DFT results

* Ir (Fm-3m), interstitial-substitutional N-O pair, with O replacing Ir and displaced from the ideal lattice site,, supercell: 108 sites, separation: 2.36 Å, shared host neighbors: none, Ir neighbors: 3 for N, 3 for O: DFT (r2SCAN) relaxation volume change ΔV<sub>rel</sub> on pairing -4.3 Å^3, greatest distance moved by a host atom 0.15 Å, net Bader charge of nitrogen -0.69 e, shortest N-Ir interatomic distance 1.96 Å, net Bader charge of oxygen -0.78 e, shortest O-Ir interatomic distance 1.98 Å
* Cu (Fm-3m), substitutional Ag-F pair (both on Cu sites), 108-site supercell, 2.82 Å apart, on lattice sites 2.53 Å apart, sharing no host neighbours: DFT (r2SCAN) relaxation volume change ΔV<sub>rel</sub> on pairing -0.1 Å^3, greatest distance moved by a host atom 0.13 Å, net Bader charge of silver -0.10 e, shortest Ag-Cu interatomic distance 2.57 Å, displacement of Ag from the ideal lattice site 0.11 Å, net Bader charge of fluorine -0.75 e
* Al (Fm-3m), interstitial-substitutional O-S pair, with S replacing Al and displaced from the ideal lattice site,, supercell: 108 sites, separation: 4.99 Å, shared host neighbors: none, Al neighbors: 4 for O, 5 for S: DFT (r2SCAN) relaxation volume change ΔV<sub>rel</sub> on pairing -0.2 Å^3, greatest distance moved by a host atom 0.20 Å, net Bader charge of oxygen -1.86 e, shortest O-Al interatomic distance 1.86 Å, net Bader charge of sulfur -1.82 e, shortest S-Al interatomic distance 2.33 Å
* RuAl (Pm-3m), O_i–O_i defect pair, CsCl type structure, 108-site supercell, 2.83 Å apart, sharing no host neighbours, each O beside 2 Al: DFT (r2SCAN) relaxation volume change ΔV<sub>rel</sub> on pairing 0.8 Å^3, greatest distance moved by a host atom 0.31 Å, net Bader charge of oxygen -1.44 e, shortest O-Al interatomic distance 1.80 Å